crystal	method	result
I4/mcm TiSb2(112) on P-3m1 SrZn2As2(0001)	r2SCAN+rVV10	shortest interatomic distance across the interface 2.68 angstrom; interface dipole potential 0.223 eV
P-3m1 Ag2F(01-11) on I4/mmm La2O2Te(103)	r2SCAN+rVV10	shortest interatomic distance across the interface 2.30 angstrom; interface dipole potential 0.997 eV
GaSb(110)/Y₃Al₅O₁₂(110)	r2SCAN+rVV10	shortest interatomic distance across the interface 1.92 angstrom
Fm-3m Cu(111) on P42/mnm SnO2(101), fit 2	r2SCAN+rVV10	shortest interatomic distance across the interface 1.94 angstrom; interface dipole potential -0.905 eV
P-3m1 PdTe2(0001) on R3m ZrCl2(0001), fit 2	r2SCAN+rVV10	shortest interatomic distance across the interface 3.56 angstrom; interface dipole potential 0.735 eV
HfTe₃(001)/SnO₂(100)	r2SCAN+rVV10	shortest interatomic distance across the interface 3.08 angstrom; interface dipole potential -1.36 eV
AlN(0001)A/hexagonal MoTe₂(0001)	r2SCAN+rVV10	shortest interatomic distance across the interface 3.11 angstrom
Fm-3m NaBr(100) on Fd-3m Si(100)	r2SCAN+rVV10	shortest interatomic distance across the interface 2.49 angstrom; interface dipole potential -1.32 eV
W₅Si₃(110)/cubic C(111), coincidence cell 3	r2SCAN+rVV10	shortest interatomic distance across the interface 1.91 angstrom
NbGe₂(101̄0)/Ge(110)	r2SCAN+rVV10	shortest interatomic distance across the interface 2.43 angstrom; interface dipole potential -0.839 eV
Au(111)/Na₂Se(111)	r2SCAN+rVV10	shortest interatomic distance across the interface 2.79 angstrom; interface dipole potential 2.01 eV
Ho(101̄0)/BeO(101̄0)	r2SCAN+rVV10	shortest interatomic distance across the interface 2.24 angstrom; interface dipole potential 0.402 eV